Simulation summary

r²SCAN run on LiVTe2 (P6_3/mmc) finished: volume per atom = 21.7 Å³ per atom
HSE06 run on Cd5STe2Se2 (P1) finished: volume per atom = 30.6 Å³ per atom
r²SCAN run on Ta3NbV2N6 (P-6) finished: calculated VBM–CBM gap = 0.00 eV
optB88-vdW run on Ba3AsBr3 (Pm-3m) finished: ΔE_f = -2.27 eV/atom
r²SCAN run on CsRbLi2Hg2S4 (Cmm2) finished: density ρ = 4.676 g/cm^3, average nearest-neighbor distance = 2.608 angstrom, lattice parameter along the a axis = 6.177 angstrom, unit-cell parameter b = 14.25 angstrom, c-axis length = 6.146 angstrom, average distance from the S site to its 3 nearest neighbors = 2.461 angstrom
GGA-PBEsol run on MgNi3S4 (P-43m), +1.5% shear strain between [001] and [110] finished: wavenumber of the lowest-lying optical phonon at the Brillouin zone centre (negative if imaginary) = 99.31 cm⁻¹
PET-OMat-S (machine-learned potential) run on MoPt3 (Pmmn), +1.6% biaxial strain in the (100) plane, other dimensions held finished: wavenumber of the lowest-lying optical phonon at the Brillouin zone centre (negative if imaginary) = 63.81 cm⁻¹
GGA-PBEsol run on Ga2SiTe (I-42d), +2% uniaxial strain along [001], other dimensions held (remark: doubtful) finished: average high-frequency dielectric constant = 14.86, direction-averaged n(0) = 3.855
PET-MAD-S 1.6 (machine-learned potential) run on YAgSe2 (P-42_1m) finished: c44 = 27.85 GPa, Hill-averaged Poisson ratio = 0.279, v_L (polycrystal) = 3.950 km s⁻¹, transverse sound velocity v_t of the polycrystalline aggregate = 2.186 km s⁻¹, Debye temperature from elastic constants = 249.4 K
GGA-PBEsol run on InGa5As6 (Pmm2) finished: volume per atom = 23.5 Å³ per atom
SevenNet-l3i5 (machine-learned potential) run on WTa2Mo3 (Cmm2) finished: VRH shear modulus G = 41.78 GPa, VRH-averaged elastic modulus E = 118.6 GPa, Hill-averaged Poisson ratio = 0.419, v_L (polycrystal) = 4.648 km s⁻¹, transverse sound velocity v_t of the polycrystalline aggregate = 1.736 km s⁻¹, Debye temperature from elastic constants = 229.8 K
HSE06 run on CoPt2Ni (P-1) finished: volume per atom = 13.7 Å³ per atom
PET-MAD-S 1.6+D3(BJ) (machine-learned potential) run on Mg2HgZnS4 (R3m) finished: c44 = 16.46 GPa, Hill-averaged Poisson ratio = 0.361, v_L (polycrystal) = 4.634 km s⁻¹, transverse sound velocity v_t of the polycrystalline aggregate = 2.161 km s⁻¹, Debye temperature from elastic constants = 257.1 K
HSE06 run on Al2TaC3 (P-3m1), -2% biaxial strain in the (10-10) plane finished: density of electronic states g(E) within roughly 0.2 eV on either side of the Fermi level = 0.207 states/eV per atom, ΔE vs. the undeformed cell = 12.07 meV atom⁻¹, average in-plane stress (tensile positive) = -10.33 GPa
PET-OMat-S (machine-learned potential) run on K2NiF6 (Fm-3m) finished: volume per atom = 15.6 Å³ per atom
rVV10 run on Te4As3PSe2 (Cm) finished: calculated VBM–CBM gap = 0.16 eV
rVV10 run on RhO2F6 (P-1), at 8 GPa finished: lattice parameter along the a axis = 4.562 angstrom, unit-cell parameter b = 4.689 angstrom, c-axis length = 4.757 angstrom, density ρ = 4.263 g/cm^3, average nearest-neighbor distance = 1.718 angstrom, shortest Rh nearest-neighbour distance = 1.865 angstrom
LDA run on TiRhBi (F-43m) finished: VRH shear modulus G = 46.07 GPa, VRH-averaged elastic modulus E = 125.3 GPa, c11 = 212.9 GPa, c12 = 117.9 GPa, c44 = 45.13 GPa
GGA-PBEsol run on ZrSe (P4/nmm) finished: density of electronic states g(E) within roughly 0.2 eV on either side of the Fermi level = 0.644 states/eV per atom
HSE06 run on BeAg2GeTe3Se (P1) finished: calculated VBM–CBM gap = 1.24 eV
r²SCAN+rVV10 run on Y3TaO7 (C222_1) finished: ΔE_f = -3.78 eV/atom
PBEsol on HSE06 bands+SOC run on hawleyite (CdS), +4.5% shear strain between [110] and [001] finished: electron mobility averaged over all directions at room temperature = 410.3 cm2/V·s, one-third of the trace of the hole mobility tensor at room temperature = 40.58 cm2/V·s [experiment: unstrained CdS (sphalerite, F-43m): electron mobility 20 cm²/(V s); unstrained CdS (wurtzite, P63mc): hole mobility 48 cm²/(V s)]
r²SCAN run on HZnOF (Pnma) (remark: without LO-TO splitting) finished: highest phonon wavenumber at q = 0 (without LO–TO splitting) = 3689 cm⁻¹
r²SCAN run on Ta3Mo3Ge2Si (P-62m) finished: density of electronic states g(E) within roughly 0.2 eV on either side of the Fermi level = 0.314 states/eV per atom